Relaxed structures from a DFT study of C on As's site at the Al core of the 90° Shockley partial in AlAs (F-43m)

They can include metastable forms and reference structures, such as a clean host or a free molecule. Learned potentials proposed many of the starting structures, and made any amorphous part.

The host after the guest has left (288 Al and 288 As atoms), relaxed in r2SCAN:
576
Lattice="19.6482 -19.728 0.0167 22.0094 19.728 -0.0284 0 0 16.0645" pbc="T T T"
Al 22.738 -16.024 0.014
As 15.682 -13.562 0.02
Al 18.002 -12.737 0.018
As 10.993 -10.28 0.027
As 17.977 -10.271 0.014
Al 13.324 -9.439 0.007
Al 20.298 -9.449 0.01
As 20.336 -6.987 0.011
Al 29.489 -6.267 0.017
Al 8.613 -6.156 0.02
Al 15.715 -6.15 0.005
Al 22.657 -6.158 0.004
As 29.514 -3.85 0.006
As 8.528 -3.687 0.021
As 15.845 -3.687 0
As 22.787 -3.698 0.001
As 36.229 -3.721 0.048
Al 3.823 -2.876 0.015
Al 18.211 -2.866 0.003
As 3.515 -0.416 0.026
As 38.19 -0.416 -0.002
As 35.471 2.831 0.023
As 7.65 2.918 -0.005
As 21.202 2.876 -0.004
As 14.428 3.034 0.012
Al 23.543 3.703 -0.009
Al 37.784 3.695 0.003
Al 9.898 3.824 0.006
Al 16.716 3.781 0.013
As 30.667 6.082 0.026
As 16.765 6.219 0.012
As 23.644 6.166 -0.003
Al 32.997 6.949 0.013
Al 12.18 7.021 -0.002
Al 19.065 7.022 0.003
Al 25.981 6.969 0
As 12.161 9.448 -0.009
As 26.006 9.44 -0.001
As 19.071 9.472 0.006
Al 14.461 10.261 0.026
Al 21.374 10.292 -0.002
Al 28.334 10.257 0.01
As 28.302 12.731 -0.003
As 21.326 12.751 -0.005
Al 16.694 13.559 0.017
Al 23.633 13.567 -0.008
As 23.523 16.029 -0.019
Al 18.848 16.86 -0.001
Al 31.768 -2.952 0.113
As 31.462 -0.586 0.104
Al 35.808 0.353 0.105
Al 7.955 0.476 0.06
Al 30.671 3.578 0.067
As 14.417 12.699 0.057
Al 13.993 0.641 0.277
Al 11.691 0.631 1.461
As 12.272 -3.599 1.891
Al 24.375 0.413 1.928
As 16.987 -16.846 2.026
Al 19.29 -16.019 2.022
As 19.18 -13.559 2.019
As 26.073 -13.512 1.995
Al 14.479 -12.768 2.03
Al 21.484 -12.736 2.015
As 14.478 -10.28 2.022
As 21.449 -10.278 2.014
As 28.343 -10.26 2.001
Al 30.661 -9.498 2.015
Al 9.83 -9.423 2.037
Al 16.811 -9.448 2.023
Al 23.753 -9.449 2.012
As 30.646 -7.076 2.009
As 16.852 -6.975 2.027
As 23.777 -6.996 2.012
As 9.843 -6.922 2.026
Al 19.191 -6.157 2.019
Al 26.086 -6.184 2.005
Al 12.194 -6.089 1.969
As 5.038 -3.679 2.03
As 19.322 -3.693 2.024
As 26.173 -3.732 2.001
Al 21.668 -2.859 2.005
Al 28.48 -2.926 1.999
Al 14.712 -2.821 1.998
As 28.818 -0.483 2.012
As 22.006 -0.409 1.99
Al 4.654 0.429 2.046
Al 17.55 0.419 2.038
Al 39.346 0.423 1.978
As 4.235 2.871 2.001
As 17.782 2.878 2.016
As 24.706 2.866 1.989
As 10.994 2.95 1.967
Al 27.089 3.647 1.985
Al 34.22 3.558 2.042
Al 20.089 3.713 2.011
Al 6.483 3.777 1.986
Al 13.261 3.827 1.996
As 27.153 6.127 2
As 34.161 6.071 2.015
As 20.187 6.172 2.009
As 13.311 6.253 2.017
Al 29.503 6.928 2.035
Al 8.717 7.039 1.978
Al 15.621 7.019 2.019
Al 22.501 7 2.005
As 29.52 9.426 2.017
As 15.616 9.457 2.025
As 22.527 9.463 2.006
Al 17.912 10.283 2.013
Al 24.845 10.282 2.005
As 17.862 12.733 2.012
As 24.813 12.75 2.002
Al 20.154 13.564 2.003
Al 27.132 13.578 2.006
As 20.038 16.017 1.991
Al 22.323 16.85 1.986
As 22.035 19.308 1.962
Al 32.916 -6.2 2.08
As 32.867 -3.761 2.143
Al 7.358 -2.808 2.058
Al 35.106 -2.802 2.056
As 15.271 -0.421 2.077
As 34.582 -0.429 2.052
As 31.808 2.735 2.114
As 7.037 -0.348 2.151
Al 31.233 0.303 2.294
As 11.827 -0.404 3.725
Al 11.196 -2.776 3.947
Al 27.671 0.397 3.922
Al 35.912 0.382 3.875
As 20.447 -16.852 4.031
Al 22.738 -16.018 4.028
As 15.694 -13.556 4.032
As 22.635 -13.564 4.023
Al 18.011 -12.734 4.027
Al 24.925 -12.728 4.018
As 10.994 -10.288 4.038
As 17.983 -10.27 4.027
As 24.887 -10.283 4.018
Al 20.302 -9.45 4.024
Al 27.188 -9.477 4.011
Al 13.316 -9.415 4.023
As 20.337 -6.99 4.024
As 27.184 -7.046 4.013
As 13.338 -6.92 4.009
Al 29.502 -6.323 4.013
Al 22.654 -6.16 4.019
Al 15.696 -6.127 4.035
Al 8.682 -6.028 4.034
As 29.494 -3.915 3.987
As 15.798 -3.656 4.05
As 22.772 -3.703 4.018
As 36.275 -3.733 4.02
As 8.715 -3.502 4.034
Al 3.787 -2.881 4.023
Al 18.185 -2.851 4.032
Al 25.095 -2.881 4.006
As 3.45 -0.426 3.994
As 25.361 -0.426 3.996
As 38.27 -0.413 3.996
Al 1.126 0.422 3.996
Al 20.91 0.425 4.029
As 28.22 2.823 4.027
As 35.5 2.844 4.031
As 14.343 2.872 3.978
As 21.217 2.878 4.015
As 7.578 3.018 3.998
Al 16.643 3.704 4.014
Al 23.554 3.705 3.998
Al 37.805 3.706 4.005
Al 9.871 3.815 3.979
As 16.732 6.16 4.02
As 23.656 6.172 4.008
As 9.869 6.25 3.972
Al 32.997 6.94 4.019
Al 12.169 7.041 4.018
Al 19.038 6.988 4.015
Al 25.991 6.986 4.002
As 19.055 9.443 4.014
As 12.159 9.469 4.017
As 26.027 9.464 4.008
Al 14.466 10.259 4.03
Al 21.36 10.274 4.013
Al 28.359 10.3 4.014
As 14.436 12.694 4.044
As 21.314 12.732 4.01
As 28.362 12.794 4.006
Al 16.714 13.55 4.02
Al 23.619 13.553 4.007
As 23.499 16.012 3.997
Al 18.887 16.859 4.002
As 18.563 -0.407 4.09
Al 14.117 0.402 4.063
Al 30.652 3.57 4.103
As 30.659 6.073 4.064
Al 31.717 -3.031 4.189
Al 8.062 0.621 4.246
As 31.246 -0.62 4.711
Al 10.373 0.619 5.384
As 28.927 -0.612 5.759
As 34.911 -0.453 5.937
As 10.998 2.944 5.946
As 16.98 -16.844 6.048
Al 19.286 -16.017 6.042
As 19.176 -13.557 6.04
As 26.07 -13.515 6.037
Al 14.516 -12.726 6.039
Al 21.483 -12.735 6.033
As 21.449 -10.277 6.034
As 28.344 -10.259 6.019
As 14.492 -10.25 6.032
Al 23.755 -9.45 6.027
Al 30.656 -9.48 6.04
Al 9.83 -9.423 6.04
Al 16.825 -9.439 6.034
As 30.649 -7.051 6.041
As 16.862 -6.974 6.033
As 23.778 -6.998 6.028
As 9.841 -6.923 6.036
Al 19.198 -6.158 6.033
Al 26.091 -6.202 6.024
Al 12.185 -6.073 6.033
As 26.169 -3.754 6.017
As 5.005 -3.715 6.021
As 19.326 -3.698 6.033
As 12.245 -3.579 6.04
Al 28.488 -3.024 5.983
Al 21.667 -2.863 6.027
Al 35.149 -2.916 6.028
Al 7.311 -2.825 6.014
As 6.739 -0.421 6.039
As 21.996 -0.414 6.043
Al 4.47 0.419 6.035
Al 24.319 0.44 6.011
Al 39.369 0.431 5.994
As 4.221 2.878 6.023
As 17.753 2.872 6.026
As 24.68 2.887 6.019
Al 13.285 3.744 5.988
Al 20.074 3.702 6.018
Al 27.044 3.698 6.002
Al 34.308 3.681 6.042
Al 6.482 3.771 6.017
As 13.303 6.19 6.005
As 20.177 6.164 6.022
As 27.136 6.164 6.021
As 34.206 6.153 6.03
Al 8.718 7.034 5.982
Al 15.605 6.998 6.024
Al 22.495 6.988 6.015
Al 29.487 6.96 6.042
As 15.609 9.442 6.033
As 29.514 9.447 6.027
As 22.519 9.45 6.02
Al 17.91 10.261 6.022
Al 24.839 10.265 6.016
As 17.869 12.708 6.017
As 24.799 12.73 6.012
Al 20.156 13.554 6.02
Al 27.116 13.553 6.007
As 20.044 16.01 6.012
Al 22.328 16.849 6.009
As 22.055 19.311 5.995
Al 32.952 -6.269 6.082
As 32.924 -3.838 6.135
Al 14.66 -2.798 6.075
Al 17.381 0.428 6.088
As 31.972 2.815 6.137
As 14.994 -0.351 6.209
Al 32.662 0.43 6.403
As 10.209 -0.406 7.683
Al 10.833 -2.793 7.946
As 25.538 -0.414 7.943
Al 27.934 0.414 7.863
Al 35.978 0.388 7.937
Al 9.886 3.806 7.93
Al 22.735 -16.013 8.041
As 22.641 -13.556 8.043
Al 18.008 -12.732 8.049
Al 24.927 -12.696 8.033
As 17.98 -10.267 8.046
As 24.905 -10.251 8.037
Al 13.321 -9.428 8.043
Al 20.301 -9.446 8.042
Al 27.215 -9.449 8.03
As 20.339 -6.984 8.043
As 27.234 -7 8.034
As 13.358 -6.944 8.027
Al 8.608 -6.151 8.041
Al 22.66 -6.156 8.036
Al 29.546 -6.208 8.043
Al 15.711 -6.149 8.044
As 36.282 -3.784 8.028
As 8.519 -3.687 8.029
As 15.836 -3.688 8.045
As 22.789 -3.694 8.032
As 29.612 -3.75 8.03
Al 3.802 -2.892 8.037
Al 18.201 -2.866 8.046
Al 25.117 -2.86 8.014
As 38.296 -0.429 8.013
Al 7.927 0.429 7.964
Al 20.873 0.429 8.036
As 7.643 2.889 7.991
As 21.192 2.879 8.035
As 28.251 2.856 7.985
As 14.415 3.013 8.022
Al 23.532 3.711 8.026
Al 37.808 3.706 8.035
Al 16.701 3.771 8.033
As 9.863 6.234 7.982
As 16.757 6.211 8.035
As 23.637 6.171 8.031
Al 12.173 7.007 8.006
Al 19.058 7.014 8.032
Al 25.973 6.977 8.033
Al 32.997 6.958 8.034
As 12.162 9.436 8.017
As 26 9.443 8.031
As 19.064 9.464 8.036
Al 14.466 10.236 8.047
Al 21.368 10.28 8.03
Al 28.329 10.259 8.035
As 21.318 12.737 8.031
As 28.297 12.73 8.022
Al 16.724 13.501 8.028
Al 23.625 13.551 8.024
As 23.508 16.011 8.02
Al 18.889 16.834 8.023
As 20.447 -16.851 8.054
As 15.687 -13.556 8.053
As 10.992 -10.274 8.054
As 3.429 -0.439 8.064
As 18.54 -0.419 8.063
Al 1.106 0.42 8.058
As 35.491 2.83 8.055
Al 30.656 3.62 8.086
As 30.659 6.109 8.051
As 14.434 12.673 8.079
Al 31.936 -3.017 8.204
Al 13.979 0.619 8.292
As 32.503 -0.613 8.694
Al 11.628 0.669 9.347
As 34.765 -0.608 9.825
As 12.234 -3.545 9.926
As 28.819 -0.473 9.915
As 11 2.979 9.922
As 26.079 -13.531 10.03
Al 21.484 -12.731 10.048
As 21.454 -10.274 10.047
As 28.344 -10.282 10.037
Al 30.657 -9.514 10.037
Al 23.759 -9.443 10.044
As 30.642 -7.089 10.039
As 23.789 -6.989 10.041
As 9.841 -6.92 10.049
Al 26.1 -6.177 10.035
Al 12.182 -6.054 10.004
As 26.194 -3.72 10.022
Al 21.669 -2.858 10.038
Al 28.508 -2.93 10.026
Al 14.688 -2.829 10.038
As 6.931 -0.432 10.027
As 22.012 -0.408 10.026
Al 4.553 0.422 10.041
Al 24.376 0.425 9.969
Al 39.333 0.43 10.04
As 4.243 2.874 10.033
As 17.76 2.877 10.05
As 24.699 2.875 10.021
Al 20.074 3.711 10.049
Al 27.077 3.663 10.025
Al 6.502 3.758 9.966
Al 13.269 3.838 9.996
As 27.148 6.138 10.034
As 34.154 6.077 10.038
As 20.176 6.171 10.046
As 13.309 6.259 10.035
Al 8.727 7.012 9.998
Al 15.622 7.013 10.045
Al 22.493 6.994 10.043
As 29.517 9.439 10.045
As 22.518 9.456 10.043
Al 17.913 10.272 10.049
Al 24.838 10.27 10.042
As 24.799 12.735 10.038
Al 20.154 13.552 10.042
Al 27.119 13.553 10.034
As 20.036 16.009 10.039
Al 22.321 16.844 10.028
As 22.013 19.303 10.035
As 16.991 -16.843 10.065
Al 19.295 -16.013 10.062
As 19.179 -13.556 10.055
Al 14.478 -12.767 10.06
As 14.476 -10.279 10.053
Al 9.831 -9.42 10.064
Al 16.811 -9.45 10.056
As 16.853 -6.977 10.061
Al 32.938 -6.308 10.129
Al 19.192 -6.159 10.052
As 5.009 -3.708 10.058
As 19.324 -3.695 10.058
Al 35.15 -3.038 10.053
Al 7.336 -2.892 10.067
As 15.192 -0.42 10.146
Al 17.497 0.422 10.1
As 31.768 2.783 10.138
Al 34.202 3.573 10.052
Al 29.494 6.948 10.065
As 15.617 9.449 10.057
As 17.863 12.721 10.054
As 32.897 -3.884 10.238
Al 31.07 0.401 10.379
As 11.517 -0.321 11.774
Al 27.728 0.385 11.919
Al 24.926 -12.735 12.046
As 24.888 -10.29 12.049
Al 27.19 -9.487 12.043
As 27.183 -7.053 12.044
As 13.336 -6.911 12.032
Al 29.5 -6.327 12.045
Al 22.656 -6.16 12.046
As 29.493 -3.916 12.017
As 22.781 -3.703 12.04
Al 25.104 -2.876 12.029
Al 11.138 -2.777 11.995
As 25.403 -0.424 12.008
As 38.125 -0.421 11.983
Al 35.734 0.405 11.995
Al 7.586 0.642 12.043
As 28.226 2.822 12.048
As 14.308 2.892 12.009
As 21.212 2.876 12.048
As 35.458 2.855 12.047
As 7.633 3.023 12.027
Al 16.631 3.704 12.048
Al 23.553 3.7 12.04
Al 37.794 3.692 12.034
Al 9.951 3.775 11.959
As 9.873 6.209 12.009
As 23.654 6.167 12.044
Al 12.17 7.031 12.04
Al 25.991 6.978 12.046
As 12.151 9.456 12.046
As 26.023 9.455 12.045
As 28.351 12.78 12.039
Al 23.617 13.551 12.045
As 23.496 16.012 12.04
Al 18.865 16.853 12.038
As 20.456 -16.853 12.068
Al 22.744 -16.016 12.058
As 15.68 -13.569 12.063
As 22.634 -13.565 12.057
Al 18.002 -12.742 12.061
As 10.994 -10.283 12.067
As 17.979 -10.278 12.058
Al 20.299 -9.455 12.055
Al 13.315 -9.41 12.052
As 20.339 -6.994 12.053
Al 8.674 -6.068 12.061
Al 15.697 -6.128 12.068
As 36.262 -3.753 12.103
As 15.796 -3.657 12.081
As 8.693 -3.546 12.052
Al 3.789 -2.893 12.06
Al 18.185 -2.853 12.064
As 3.461 -0.431 12.054
As 18.556 -0.408 12.124
Al 1.117 0.42 12.06
Al 13.985 0.437 12.085
Al 20.913 0.424 12.065
Al 30.637 3.621 12.146
As 30.652 6.107 12.093
As 16.723 6.161 12.056
Al 32.996 6.947 12.053
Al 19.032 6.989 12.053
As 19.05 9.446 12.059
Al 14.468 10.225 12.073
Al 21.357 10.273 12.052
Al 28.354 10.288 12.052
As 14.439 12.652 12.109
As 21.31 12.734 12.053
Al 16.711 13.523 12.071
Al 31.715 -3.028 12.223
As 31.216 -0.616 12.617
As 28.905 -0.632 13.792
Al 10.995 0.649 13.906
As 28.342 -10.279 14.05
As 26.147 -3.759 14.043
Al 28.469 -3.046 14.027
Al 7.347 -2.885 14.044
Al 39.256 0.415 14.03
As 4.247 2.877 14.048
As 11.016 3.032 14.034
Al 13.341 3.799 14.047
As 13.308 6.228 14.047
Al 8.727 7.016 14.023
As 24.806 12.735 14.047
Al 27.126 13.553 14.045
Al 22.315 16.858 14.046
As 21.99 19.315 14.027
As 16.962 -16.851 14.076
Al 19.275 -16.028 14.072
As 19.167 -13.567 14.071
As 26.078 -13.524 14.062
Al 14.514 -12.728 14.074
Al 21.474 -12.743 14.067
As 14.493 -10.252 14.057
As 21.441 -10.285 14.064
Al 23.746 -9.457 14.055
Al 30.651 -9.492 14.071
Al 9.832 -9.43 14.078
Al 16.825 -9.443 14.066
As 30.629 -7.067 14.075
As 16.867 -6.978 14.061
As 23.766 -7.006 14.056
As 9.839 -6.929 14.072
Al 32.926 -6.268 14.121
Al 19.202 -6.161 14.062
Al 26.077 -6.207 14.052
Al 12.185 -6.084 14.06
As 5.02 -3.705 14.059
As 19.336 -3.702 14.058
As 12.24 -3.581 14.058
Al 21.679 -2.865 14.055
Al 35.086 -2.911 14.098
Al 14.657 -2.797 14.103
As 34.82 -0.454 14.051
As 6.926 -0.419 14.084
As 22.032 -0.419 14.06
Al 4.553 0.428 14.055
Al 17.355 0.435 14.105
Al 24.368 0.423 14.05
As 31.956 2.842 14.134
As 17.743 2.876 14.059
As 24.693 2.875 14.051
Al 20.072 3.701 14.051
Al 27.063 3.668 14.053
Al 34.28 3.688 14.09
Al 6.501 3.769 14.08
As 27.145 6.142 14.058
As 20.177 6.164 14.057
As 34.205 6.16 14.061
Al 15.619 7.009 14.069
Al 22.496 6.987 14.051
Al 29.489 6.955 14.093
As 15.613 9.448 14.084
As 29.514 9.443 14.066
As 22.523 9.452 14.054
Al 17.91 10.278 14.068
Al 24.843 10.267 14.052
As 17.859 12.728 14.081
Al 20.148 13.57 14.058
As 20.026 16.03 14.055
As 32.87 -3.845 14.182
As 14.93 -0.335 14.211
Al 32.547 0.433 14.349
As 10.221 -0.461 15.893
Al 28.035 0.347 15.947
As 13.365 -6.958 16.048
Al 10.868 -2.87 16.007
As 25.571 -0.422 15.996
Al 20.894 0.424 16.045
As 28.274 2.814 16.029
As 9.869 6.247 16.035
As 20.45 -16.857 16.074
As 22.636 -13.568 16.07
Al 24.918 -12.708 16.065
As 24.886 -10.269 16.063
Al 27.192 -9.474 16.058
As 27.185 -7.04 16.062
Al 25.114 -2.855 16.053
As 18.56 -0.421 16.055
Al 1.142 0.418 16.057
